First-principles data

When ZnCdGeSe₄ (I4̄) is calculated with HSE (remark: doubtful: it includes the strain energy of another functional's geometry), the enthalpy of mixing ΔH_mix from the I4̄2m end members Cd₂GeSe₄ and Zn₂GeSe₄ is 1.414 meV per atom.